La3CS2 (space group I4/mmm)
functional: r²SCAN+rVV10
magnetic moment: 0.0 μ_B/atom

IrBa2KO6 (space group P21/c)
functional: r²SCAN+rVV10
formation energy per atom: -2.0 eV/atom

Mn4Y8Ba5O21 (space group I4/m)
functional: r²SCAN+U
formation energy per atom: -3.3 eV/atom

MgS (space group P4/m)
functional: DFT (r2SCAN)
ρ: 2.56 g/cm^3
energy above the lowest-energy combination of other phases: 48 meV/atom
cohesive energy: 3.96 eV/atom
experiment: MgS (Fm-3m): density = 2.68 g/cm³ (pycnometry), cohesive energy = 185 kcal/mol, or 4.01 eV per atom (298 K)

Sc2NCl (space group P63/mmc)
functional: DFT (r2SCAN)
magnetic moment: 0.0 μ_B/atom

OsGdSr2O6 (space group C2/m)
functional: DFT (r2SCAN)
ρ: 7.28 g/cm^3
energy above the lowest-energy combination of other phases: 6 meV/atom
cohesive energy: 5.97 eV/atom

Co5MnN2 (space group Cmmm)
functional: DFT (r2SCAN)
formation energy per atom: 0.0 eV/atom

Ti3NiS6 (space group R3m)
functional: DFT (PBEsol)
ρ: 3.82 g/cm^3
electronic DOS g(E_F): 0.41 per eV per atom